Relaxed structures from a DFT study of C on P's site at the P core of the Lomer edge dislocation in GaP (F-43m)

They can include metastable forms and reference structures, such as a clean host or a free molecule. Learned potentials proposed many of the starting structures, and made any amorphous part.

The defect in the dipole's cell (CGa280P279, net moment 1 μB), relaxed in r2SCAN:
560
Lattice="19.1433 -19.3605 -1.9294 19.1434 19.3605 1.9258 0 0 15.4207" pbc="T T T"
Ga 19.106 -17.286 -0.003
P 17.304 -15.852 -0.003
P 21.152 -15.92 -0.003
Ga 19.653 -11.771 -0.004
Ga 23.492 -11.808 -0.004
Ga 15.909 -11.697 -0.003
Ga 12.143 -11.532 -0.002
P 25.492 -10.459 -0.003
P 21.594 -10.39 -0.004
P 10.213 -10.258 -0.002
P 14.076 -10.273 -0.003
P 17.812 -10.342 -0.004
Ga 8.291 -6.421 0
Ga 12.125 -6.42 -0.003
Ga 15.878 -6.311 -0.004
Ga 19.599 -6.229 -0.003
Ga 23.458 -6.208 -0.003
Ga 27.386 -6.123 -0.003
Ga 31.321 -6.122 -0.003
P 10.207 -5.169 -0.001
P 6.46 -5.023 0.001
P 13.956 -5.023 -0.003
P 17.664 -4.842 -0.003
P 21.473 -4.83 -0.003
P 25.361 -4.768 -0.002
P 33.34 -4.763 -0.002
P 29.354 -4.652 -0.002
Ga 8.99 -1.196 0
Ga 11.421 -1.198 -0.001
Ga 5.308 -0.788 0.001
Ga 15.101 -0.791 -0.002
Ga 1.447 -0.705 0.002
Ga 18.958 -0.714 -0.002
Ga 22.849 -0.667 -0.002
Ga 26.819 -0.559 0.001
Ga 35.834 -0.626 0.017
Ga 31.923 -0.532 -0.001
P 18.77 -18.639 1.923
Ga 21.384 -14.552 1.921
Ga 17.566 -14.495 1.91
P 23.401 -13.206 1.923
P 19.535 -13.136 1.924
P 15.771 -13.049 1.892
Ga 10.212 -8.974 1.925
Ga 14.072 -8.979 1.917
Ga 17.822 -9.006 1.923
Ga 21.602 -9.001 1.923
Ga 25.487 -9.025 1.924
Ga 29.351 -9.033 1.924
P 8.275 -7.709 1.929
P 12.144 -7.708 1.924
P 15.945 -7.626 1.923
P 19.689 -7.597 1.925
P 23.533 -7.613 1.924
P 27.419 -7.563 1.924
Ga 10.205 -3.894 1.927
Ga 6.565 -3.714 1.93
Ga 13.848 -3.714 1.923
Ga 17.477 -3.486 1.925
Ga 21.296 -3.454 1.925
Ga 25.238 -3.366 1.925
Ga 33.463 -3.356 1.925
Ga 29.37 -3.211 1.924
P 8.454 -2.437 1.927
P 11.958 -2.438 1.926
P 4.907 -2.128 1.927
P 15.505 -2.129 1.926
P 19.293 -2.065 1.926
P 23.153 -2.032 1.925
P 35.543 -2.021 1.924
P 27.167 -1.923 1.925
P 31.547 -1.904 1.925
Ga 7.85 1.83 1.926
Ga 12.553 1.828 1.927
Ga 3.859 2.018 1.927
Ga 16.535 2.013 1.926
Ga 20.403 2.061 1.926
Ga 24.201 2.124 1.926
Ga 34.298 2.346 1.923
Ga 27.746 2.583 1.925
Ga 31.206 2.767 1.923
P 10.203 2.98 1.926
P 5.979 3.326 1.925
P 14.424 3.324 1.927
P 18.381 3.441 1.927
P 22.208 3.494 1.926
C 32.915 3.748 1.923
P 25.79 3.771 1.925
P 29.386 4.131 1.924
Ga 8.268 7.415 1.926
Ga 12.145 7.416 1.927
Ga 16.062 7.554 1.927
Ga 19.9 7.591 1.927
Ga 23.649 7.692 1.926
Ga 27.413 7.857 1.925
P 10.207 8.88 1.927
P 14.064 8.903 1.927
P 17.962 8.972 1.927
P 21.737 9.028 1.927
P 25.48 9.104 1.926
Ga 19.952 13.144 1.927
Ga 23.677 13.056 1.928
Ga 16.098 13.159 1.927
P 18.079 14.541 1.927
P 21.891 14.523 1.927
Ga 33.023 4.901 3.565
P 17.35 -15.863 3.843
Ga 19.65 -11.773 3.849
Ga 15.881 -11.715 3.816
Ga 12.17 -11.555 3.819
P 17.796 -10.36 3.839
P 10.229 -10.28 3.841
P 14.076 -10.269 3.845
Ga 15.878 -6.312 3.85
Ga 26.819 -0.559 3.849
Ga 35.834 -0.626 3.831
P 34.019 0.835 3.816
P 28.278 1.307 3.842
P 30.521 1.358 3.809
Ga 25.668 5.093 3.85
Ga 29.362 5.383 3.843
P 31.336 6.512 3.822
Ga 19.151 -17.293 3.85
P 21.176 -15.918 3.85
Ga 23.49 -11.808 3.85
P 25.491 -10.459 3.851
P 21.59 -10.391 3.851
Ga 8.29 -6.421 3.856
Ga 12.126 -6.421 3.851
Ga 19.599 -6.229 3.852
Ga 23.458 -6.208 3.852
Ga 27.386 -6.123 3.851
Ga 31.321 -6.122 3.852
P 10.208 -5.17 3.854
P 6.46 -5.023 3.857
P 13.956 -5.023 3.852
P 17.663 -4.843 3.852
P 21.473 -4.83 3.852
P 25.361 -4.768 3.851
P 33.34 -4.763 3.851
P 29.354 -4.652 3.851
Ga 8.989 -1.198 3.855
Ga 11.422 -1.199 3.853
Ga 5.309 -0.789 3.855
Ga 15.101 -0.792 3.853
Ga 1.448 -0.705 3.852
Ga 18.958 -0.715 3.853
Ga 22.849 -0.668 3.853
Ga 31.922 -0.532 3.85
P 7.419 0.507 3.854
P 12.992 0.506 3.855
P 3.507 0.668 3.854
P 16.903 0.666 3.854
P 20.781 0.714 3.854
P 24.675 0.787 3.853
Ga 10.205 4.451 3.853
Ga 6.148 4.713 3.852
Ga 14.26 4.711 3.855
Ga 18.164 4.808 3.854
Ga 21.98 4.854 3.853
P 8.245 5.967 3.853
P 12.166 5.967 3.854
P 16.151 6.155 3.855
P 20.018 6.222 3.854
P 23.727 6.367 3.853
P 27.421 6.577 3.853
Ga 14.07 10.337 3.854
Ga 17.953 10.364 3.855
Ga 21.728 10.369 3.855
Ga 25.485 10.394 3.854
P 23.609 11.741 3.855
P 12.139 11.798 3.854
P 16.023 11.751 3.854
P 19.861 11.774 3.855
Ga 18.254 15.92 3.854
Ga 22.076 15.881 3.854
P 20.261 17.301 3.853
P 32.943 3.797 5.698
P 18.777 -18.641 5.779
Ga 21.39 -14.552 5.778
Ga 17.575 -14.512 5.772
P 23.405 -13.205 5.778
P 19.537 -13.14 5.778
P 15.829 -12.999 5.773
Ga 10.219 -8.986 5.771
Ga 14.072 -8.981 5.774
Ga 17.816 -9.016 5.769
Ga 21.6 -9.002 5.778
Ga 25.486 -9.026 5.779
Ga 29.351 -9.033 5.78
P 8.282 -7.717 5.779
P 12.145 -7.711 5.778
P 15.945 -7.629 5.777
P 19.684 -7.603 5.775
P 23.532 -7.614 5.779
P 27.418 -7.564 5.779
Ga 10.205 -3.895 5.782
Ga 6.565 -3.715 5.786
Ga 13.848 -3.715 5.779
Ga 17.476 -3.488 5.78
Ga 21.294 -3.456 5.781
Ga 25.235 -3.367 5.778
Ga 33.467 -3.356 5.775
Ga 29.361 -3.216 5.779
P 8.454 -2.438 5.782
P 11.958 -2.44 5.782
P 4.908 -2.129 5.783
P 15.505 -2.13 5.781
P 19.291 -2.066 5.781
P 23.15 -2.033 5.781
P 35.539 -2.007 5.764
P 27.162 -1.921 5.778
P 31.542 -1.911 5.771
Ga 7.856 1.829 5.781
Ga 12.552 1.827 5.782
Ga 3.876 2.015 5.781
Ga 16.533 2.013 5.781
Ga 20.396 2.06 5.781
Ga 24.186 2.121 5.779
Ga 34.496 2.125 5.768
Ga 27.718 2.578 5.766
Ga 31.018 2.58 5.77
P 10.205 2.981 5.781
P 5.987 3.326 5.78
P 14.423 3.325 5.783
P 18.377 3.441 5.782
P 22.199 3.494 5.781
P 25.768 3.772 5.778
P 29.36 4.128 5.773
Ga 8.267 7.415 5.781
Ga 12.144 7.416 5.782
Ga 16.062 7.554 5.782
Ga 19.901 7.591 5.782
Ga 23.651 7.691 5.78
Ga 27.416 7.855 5.778
P 10.206 8.88 5.781
P 14.064 8.903 5.782
P 17.962 8.972 5.782
P 21.739 9.028 5.782
P 25.483 9.102 5.781
Ga 19.952 13.144 5.782
Ga 23.677 13.056 5.783
Ga 16.098 13.159 5.781
P 18.079 14.541 5.78
P 21.891 14.523 5.782
Ga 19.157 -17.298 7.708
P 17.357 -15.864 7.707
P 21.178 -15.918 7.707
Ga 19.653 -11.776 7.706
Ga 23.493 -11.808 7.706
Ga 15.903 -11.685 7.708
Ga 12.154 -11.521 7.709
P 25.492 -10.459 7.707
P 21.592 -10.392 7.706
P 10.214 -10.261 7.709
P 14.078 -10.264 7.707
P 17.813 -10.343 7.707
Ga 8.296 -6.431 7.71
Ga 12.125 -6.426 7.707
Ga 15.878 -6.316 7.706
Ga 19.594 -6.236 7.707
Ga 23.456 -6.209 7.706
Ga 27.383 -6.125 7.707
Ga 31.321 -6.123 7.707
P 10.209 -5.172 7.709
P 6.465 -5.029 7.711
P 13.955 -5.027 7.707
P 17.662 -4.846 7.707
P 21.468 -4.835 7.707
P 25.359 -4.769 7.706
P 33.341 -4.763 7.704
P 29.352 -4.654 7.706
Ga 8.989 -1.199 7.71
Ga 11.422 -1.2 7.709
Ga 5.311 -0.79 7.71
Ga 15.1 -0.792 7.708
Ga 1.454 -0.709 7.709
Ga 18.954 -0.715 7.708
Ga 22.84 -0.669 7.708
Ga 35.855 -0.661 7.703
Ga 26.796 -0.569 7.707
Ga 31.913 -0.568 7.706
P 7.421 0.507 7.708
P 12.991 0.506 7.71
P 3.511 0.668 7.709
P 16.901 0.666 7.709
P 20.776 0.714 7.709
P 24.663 0.787 7.708
P 34.035 0.795 7.705
P 28.236 1.303 7.703
P 30.474 1.306 7.704
Ga 10.206 4.451 7.709
Ga 6.15 4.713 7.708
Ga 14.26 4.712 7.71
Ga 18.163 4.809 7.709
Ga 21.978 4.854 7.709
Ga 25.665 5.093 7.705
Ga 33.041 5.075 7.665
Ga 29.355 5.365 7.702
P 8.247 5.967 7.709
P 12.166 5.967 7.71
P 16.15 6.156 7.71
P 20.017 6.223 7.71
P 23.725 6.368 7.708
P 27.421 6.575 7.707
P 31.29 6.567 7.701
Ga 14.071 10.337 7.709
Ga 17.953 10.364 7.71
Ga 21.73 10.368 7.71
Ga 25.487 10.393 7.709
P 23.611 11.74 7.71
P 12.139 11.797 7.709
P 16.023 11.751 7.709
P 19.862 11.773 7.709
Ga 18.25 15.926 7.702
Ga 22.076 15.882 7.708
P 20.261 17.303 7.706
P 18.777 -18.642 9.637
Ga 21.39 -14.552 9.636
Ga 17.575 -14.512 9.642
P 23.405 -13.205 9.634
P 19.537 -13.14 9.635
P 15.828 -12.999 9.642
Ga 10.219 -8.986 9.647
Ga 14.072 -8.981 9.64
Ga 17.816 -9.016 9.644
Ga 21.6 -9.002 9.634
Ga 25.486 -9.026 9.635
Ga 29.351 -9.032 9.635
P 8.281 -7.717 9.642
P 12.145 -7.711 9.638
P 15.945 -7.629 9.636
P 19.684 -7.603 9.638
P 23.532 -7.613 9.634
P 27.418 -7.564 9.635
Ga 10.206 -3.896 9.636
Ga 6.566 -3.716 9.638
Ga 13.848 -3.716 9.633
Ga 17.475 -3.488 9.635
Ga 21.292 -3.457 9.634
Ga 25.232 -3.37 9.635
Ga 33.471 -3.367 9.635
Ga 29.357 -3.222 9.635
P 8.455 -2.438 9.637
P 11.958 -2.44 9.637
P 4.909 -2.129 9.637
P 15.505 -2.13 9.636
P 19.29 -2.066 9.635
P 23.148 -2.034 9.635
P 35.547 -2.025 9.634
P 27.158 -1.925 9.635
P 31.544 -1.922 9.635
Ga 7.857 1.829 9.637
Ga 12.552 1.827 9.637
Ga 3.878 2.015 9.637
Ga 16.531 2.013 9.637
Ga 20.393 2.06 9.636
Ga 24.181 2.12 9.636
Ga 34.515 2.123 9.633
Ga 27.706 2.578 9.635
Ga 31.004 2.579 9.634
P 10.206 2.981 9.637
P 5.989 3.326 9.636
P 14.422 3.325 9.638
P 18.376 3.441 9.637
P 22.196 3.494 9.637
P 25.761 3.775 9.636
P 32.942 3.783 9.634
P 29.352 4.127 9.635
Ga 8.268 7.415 9.637
Ga 12.145 7.416 9.637
Ga 16.062 7.554 9.638
Ga 19.9 7.591 9.638
Ga 23.65 7.691 9.637
Ga 27.414 7.852 9.636
P 10.207 8.881 9.637
P 14.065 8.903 9.637
P 17.962 8.973 9.638
P 21.738 9.029 9.638
P 25.482 9.102 9.637
Ga 19.952 13.146 9.635
Ga 23.678 13.056 9.637
Ga 16.1 13.159 9.635
P 18.079 14.545 9.632
P 21.892 14.524 9.636
Ga 19.151 -17.293 11.565
P 17.35 -15.863 11.57
P 21.176 -15.918 11.563
Ga 19.65 -11.773 11.564
Ga 23.49 -11.808 11.563
Ga 15.881 -11.715 11.599
Ga 12.17 -11.555 11.598
P 25.49 -10.459 11.563
P 17.796 -10.36 11.574
P 21.59 -10.391 11.561
P 10.229 -10.28 11.576
P 14.076 -10.269 11.569
Ga 8.29 -6.421 11.565
Ga 12.126 -6.421 11.564
Ga 15.877 -6.312 11.563
Ga 19.598 -6.229 11.562
Ga 23.457 -6.208 11.563
Ga 27.384 -6.124 11.563
Ga 31.321 -6.122 11.563
P 10.207 -5.17 11.565
P 6.459 -5.023 11.566
P 13.955 -5.023 11.562
P 17.663 -4.843 11.563
P 21.472 -4.83 11.563
P 25.36 -4.768 11.563
P 33.341 -4.762 11.566
P 29.352 -4.654 11.564
Ga 8.99 -1.199 11.566
Ga 11.422 -1.2 11.564
Ga 5.311 -0.791 11.565
Ga 15.099 -0.792 11.563
Ga 1.454 -0.709 11.566
Ga 18.954 -0.715 11.563
Ga 22.84 -0.67 11.563
Ga 35.855 -0.661 11.565
Ga 26.796 -0.57 11.563
Ga 31.913 -0.568 11.564
P 7.421 0.507 11.564
P 12.991 0.506 11.565
P 3.511 0.667 11.564
P 16.901 0.666 11.564
P 20.776 0.714 11.564
P 24.662 0.787 11.564
P 34.035 0.794 11.562
P 28.236 1.303 11.566
P 30.474 1.305 11.565
Ga 10.206 4.451 11.565
Ga 6.15 4.713 11.564
Ga 14.26 4.712 11.565
Ga 18.163 4.809 11.565
Ga 21.978 4.854 11.565
Ga 25.665 5.093 11.566
Ga 33.041 5.076 11.603
Ga 29.355 5.365 11.568
P 8.247 5.967 11.564
P 12.166 5.967 11.565
P 16.15 6.155 11.565
P 20.017 6.223 11.565
P 23.725 6.368 11.565
P 27.421 6.575 11.564
P 31.29 6.567 11.568
Ga 14.071 10.338 11.565
Ga 17.953 10.365 11.565
Ga 21.728 10.371 11.566
Ga 25.486 10.393 11.565
P 23.61 11.742 11.565
P 12.14 11.798 11.564
P 16.023 11.753 11.565
P 19.86 11.777 11.565
Ga 18.259 15.915 11.564
Ga 22.078 15.881 11.564
P 20.263 17.301 11.563
P 18.77 -18.639 13.492
Ga 21.384 -14.553 13.493
Ga 17.566 -14.496 13.504
P 23.401 -13.206 13.49
P 19.535 -13.136 13.489
P 15.771 -13.049 13.523
Ga 10.212 -8.973 13.492
Ga 14.072 -8.979 13.497
Ga 17.822 -9.006 13.49
Ga 21.601 -9.001 13.489
Ga 25.487 -9.025 13.49
Ga 29.351 -9.033 13.49
P 8.275 -7.709 13.492
P 12.144 -7.708 13.491
P 15.945 -7.626 13.49
P 19.689 -7.597 13.489
P 23.533 -7.613 13.49
P 27.419 -7.563 13.491
Ga 10.205 -3.894 13.492
Ga 6.564 -3.713 13.495
Ga 13.848 -3.714 13.489
Ga 17.476 -3.487 13.49
Ga 21.294 -3.454 13.491
Ga 25.235 -3.367 13.492
Ga 33.467 -3.356 13.494
Ga 29.361 -3.215 13.491
P 8.454 -2.437 13.493
P 11.958 -2.438 13.493
P 4.907 -2.128 13.493
P 15.505 -2.129 13.491
P 19.292 -2.065 13.491
P 23.151 -2.032 13.491
P 35.539 -2.007 13.505
P 27.162 -1.921 13.492
P 31.542 -1.91 13.499
Ga 7.856 1.829 13.492
Ga 12.552 1.827 13.492
Ga 3.876 2.015 13.492
Ga 16.533 2.013 13.492
Ga 20.396 2.06 13.492
Ga 24.186 2.12 13.493
Ga 34.496 2.125 13.498
Ga 27.718 2.578 13.504
Ga 31.017 2.58 13.498
P 10.205 2.981 13.492
P 5.987 3.326 13.491
P 14.423 3.325 13.493
P 18.377 3.441 13.492
P 22.199 3.494 13.492
P 25.768 3.771 13.493
P 29.36 4.128 13.497
Ga 8.267 7.415 13.492
Ga 12.145 7.416 13.492
Ga 16.062 7.554 13.493
Ga 19.901 7.591 13.493
Ga 23.651 7.692 13.493
Ga 27.416 7.855 13.492
P 10.206 8.881 13.492
P 14.065 8.903 13.492
P 17.962 8.973 13.493
P 21.738 9.029 13.492
P 25.482 9.103 13.492
Ga 19.951 13.147 13.495
Ga 23.676 13.057 13.493
Ga 16.099 13.159 13.494
P 18.078 14.545 13.497
P 21.891 14.525 13.492
P 32.942 3.796 13.569
P 7.418 0.507 15.419
P 12.992 0.506 15.421
P 3.506 0.668 15.42
P 16.903 0.666 15.42
P 20.781 0.714 15.419
P 24.675 0.788 15.419
P 28.278 1.307 15.428
Ga 10.205 4.451 15.42
Ga 6.148 4.713 15.419
Ga 14.26 4.711 15.42
Ga 18.164 4.808 15.42
Ga 21.98 4.854 15.42
Ga 25.668 5.093 15.421
Ga 29.362 5.383 15.426
P 8.245 5.966 15.42
P 12.166 5.967 15.42
P 16.151 6.155 15.42
P 20.018 6.223 15.42
P 23.727 6.367 15.42
P 31.336 6.512 15.447
P 27.42 6.577 15.418
Ga 14.07 10.337 15.42
Ga 17.953 10.364 15.421
Ga 21.728 10.369 15.42
Ga 25.485 10.394 15.419
P 23.609 11.741 15.42
P 12.139 11.798 15.42
P 16.023 11.751 15.421
P 19.861 11.773 15.42
Ga 18.25 15.927 15.426
Ga 22.076 15.882 15.421
P 20.261 17.303 15.421
P 34.019 0.835 15.451
P 30.521 1.357 15.459
Ga 33.024 4.9 15.702
